DFT results

We ran DFT-r2SCAN on a neutral Cd vacancy (site 1 of 8) in Cd8S3Se5 (space group P3m1) (48-atom cell) (remark: doubtful: the moment doesn't fit the electron count, so bands are partly filled on this k-mesh) and found that its net spin moment of the cell is 1.167 μB and its largest spin moment on one atom is 0.215 μB. We ran DFT-PBEsol on Na₆CdGe₂ (space group C2/m) and found that its density of states within about 0.4 eV of the Fermi level is 0.195 states/eV per atom.